Calculated properties

We ran r²SCAN on Cr₂Ga [I4/mmm] and found that its modulus of rigidity is 96 GPa and its tensile modulus is 217 GPa.
When the (101̄0) facet of AlZr₃N₂ [P6₃/mmc] is calculated with r²SCAN (remark: on (10−10), with the saddle 0.22 eV below the gas), the E_a(H₂(g) dissociative adsorption, r2SCAN) is 0 eV.
We ran r²SCAN on the (102) facet of MgPt₂Al [P4/mmm] and found that its WF is 4.67 eV.
When AsTe [Fm-3m] is calculated with r²SCAN+rVV10, the modulus of rigidity is 24 GPa and the tensile modulus is 65 GPa.
When WNi₆Zn [Cmmm] is calculated with r²SCAN, the ΔE_f is -0.06 eV per atom.
When hollandite BaRu₆O₁₂ [P4/n] is calculated with r²SCAN, the B_0 is 151 GPa.
When Pd₂AgAu [R3m] is calculated with r²SCAN, the ρ_calc is 13.35 g/cm3, the decomposition energy ΔE_d (compound minus competing phases) is 55 meV per atom, the crystal binding energy relative to isolated atoms is 3.67 eV per atom and the N(E_F) is 0.70 per eV per atom.
When Tm4As3Se [I4/mmm] is calculated with r²SCAN (remark: 4f levels left out), the computed VBM–CBM gap is 0.00 eV.
When vanadium incorporated on the Mo sublattice in Zn₂Mo₃O₈ [P6₃mc] is calculated with r²SCAN, against HSE06's band edges, the donor ionization energy is 1.98 eV, the acceptor level position above E_v is 1.59 eV, the deepest defect transition level, from the nearer of the VBM and CBM is 1.33 eV, the peak emission energy E_em of the defect is 1.03 eV and the classical capture barrier is 0.47 eV.
When the (100) surface of Cu2CdSiTe2Se2 [C2] is calculated with r²SCAN, the ionisation energy is 4.86 eV.
We ran r²SCAN on the (001) facet of Hf₄CuSi₄ [C2/m] and found that its WF is 4.14 eV.
When Pd(IO3)2 [Pbca] (scheme: MBD-FI, parts: layers) is calculated with HSE06+TS (on r²SCAN+rVV10's structures), the exfoliation energy per unit area (HSE06+TS-vdW) is 38.8 meV/Å^2.
When AgSi₂₃O₄₈ [P1] is calculated with r²SCAN, the B_0 is 37 GPa.
We ran r²SCAN on the (0001) facet of Y₂PdZn₁₆ [R3m] and found that its CH₄ adsorption energy ΔE_ads in the molecular state from r2SCAN is -0.21 eV.
When HfTa2Te6 [P-31m] is calculated with r²SCAN+D4, the modulus of rigidity is 21 GPa and the tensile modulus is 50 GPa.
When zinc-blende ZnSe [F4̄3m] is calculated with r²SCAN+rVV10, the ionisation energy of a hydrogen-like donor is 20.8 meV, the donor Bohr radius is 37.1 Å and the effective static dielectric constant seen by a point charge is 9.3.